Calculated properties

ScFeRh2 [Fm-3m] | r²SCAN | modulus of rigidity: 75 GPa | modulus of elasticity in tension: 197 GPa